Computed values

[r2SCAN meta-GGA] CaZrN2 (R-3m, #166): magnetic moment = 0.00 μB/atom
[r2SCAN+rVV10] Cs2PbSnBr6 (Fm-3m, #225): magnetic moment = 0.00 μB/atom
[optB86b-vdW] MgGa2As2S4 (P-3m1, #164): magnetic moment = 0.00 μB/atom
[r2SCAN meta-GGA] Ca3Cu2Zn2P4 (P-3m1, #164): magnetic moment = 0.00 μB/atom